When zinc blende AlN with Ca on 16.7% of the cation sites and Ta on 8.33% of the cation sites (stress-free, one quasi-random Al36Ca8Ta4N48 cell) is calculated with GGA-PBEsol (remark: not checked against measurements), the lattice constant a is 4.544 Å.
When CCCHCCC* dissociation into CCHCC* and C2* on the Al/Ir-terminated IrAl(110) surface is calculated with rev-vdW-DF2 (remark: this method missed its lab check), the activation barrier from the adsorbed reactant is 1.44 eV.
We ran PBEsol on r2SCAN geometries on dissolved Ta in Ti5Si3 (P63/mcm) (rich limits set by the pure elements or spontaneous vacancies, ignoring other compounds) (remark: not checked against measurements) and found that its equilibrium activation energy of diffusion as an interstitial, from its most stable site (Ti-rich) is 3.54 eV and its equilibrium activation energy of diffusion as an interstitial, from its most stable site (Si-rich) is 4.89 eV.
When an O atom (bonded to 3 In; 2.41 Å from the defect) at an O vacancy (charge 0; the missing O was bonded to 4 In; nearest metals In at 1.8 Å, In at 2.2 Å, In at 2.9 Å, In at 3.0 Å and In at 3.1 Å) in In2O3 in the amorphous phase is calculated with r²SCAN (remark: such values missed their lab check; a learned potential made the glass; it may ionize in a larger cell; includes a lasting rearrangement of the glass), the quadrupole coupling C_Q of ¹⁷O is 6.27 MHz and the field-gradient asymmetry η is 0.26.